r2SCAN predicts that the recoil ejection of O from the surface of bare wurtzite ZnO(10-10) (kick along the outward normal to the O atom, which has 4 O-Zn bonds to the surface and lies 0.99 Å below the highest atom, 1.34 nm² cell at 0 K) has a mean oxygen-zinc bond length to the surface before the kick of 1.96 Å, a QTAIM charge of the kicked O atom prior to the kick of -1.25 e and an average Bader charge on the bonded Zn neighbours prior to recoil of 1.24 e.